Computed values

At the r2SCAN+rVV10 level, I41/amd Sn (110) deposited on Fm-3m Fe3Si (100) shows a W_sep of 2.63 J/m2, a smallest cross-interface atomic separation of 2.59 angstrom and a V_CPD of 0.277 eV.
At the DFT-r2SCAN level, Sc3AlO6 (R3) shows a bulk modulus B of 198 GPa.